Calculated properties

When a shorted capacitor of tetragonal (P4mm) PbTiO3 (001) between VN(001) electrodes (17 cation planes thick, ending in PbO, rock-salt VN strained to fit the film, abrupt single-domain model) is calculated with RPBE on r2SCAN+rVV10 geometries (remark: the same calculation in HSE06 missed its lab check; the electrode is strained by up to 5.3%; carriers spilled into the film in r2SCAN+rVV10, so barriers and fields reflect a pinned band edge, not the interface), the electron barrier (interface that the polarization points away from) is -0.10 eV, the electron barrier (interface that the polarization points toward) is -0.04 eV, the hole barrier (interface that the polarization points away from) is 1.90 eV and the hole barrier (interface that the polarization points toward) is 1.83 eV.
When the step NbI₅* + H* → NbI₄* + HI* on NbSi₂(10-12) with Si termination is calculated with r2SCAN+rVV10//rev-vdW-DF2 (remark: the same calculation in rev-vdW-DF2 missed its lab check; further bonds break past the saddle), the activation barrier from the separately adsorbed reactants is 1.46 eV.
We ran r2SCAN+rVV10 on the reaction O-H* + Ru(EtCp)(dmpd) → O-Ru(dmpd)* + EtCpH (first ligand exchange; dmpd = 2,4-dimethylpentadienyl) on alpha-cristobalite SiO₂ (101) surface, single silanol coverage 4.9 /nm² (lateral cell area of 1.63 nm²) (remark: not checked against measurements) and found that its adsorption energy before reaction (negative if bound) is -1.10 eV, its reaction energy (from the separated reactants to the separated products) is 1.62 eV, its reaction energy (from the separated reactants to the separated products, at the best site found) is 1.18 eV, its reaction energy (from the separated reactants to the adsorbed products, before desorption) is -0.14 eV and its desorption energy of the gaseous product is 1.76 eV.
We ran r2SCAN+rVV10//rev-vdW-DF2 on PF₃ adsorbed on PF₃-covered Ir(111) (initial coverage 2.9 per nm²) (lateral cell area: 1.03 nm²) (remark: the same calculation in rev-vdW-DF2 missed its lab check on clean surfaces) and found that its adsorption energy (negative if bound) is -2.57 eV and its change in adsorption energy from the clean surface (positive if weaker) is -0.07 eV.